DFT results

According to GGA-PBEsol, LaScO₄ [No. 8] has a volume per atom of 12.7 A^3/atom.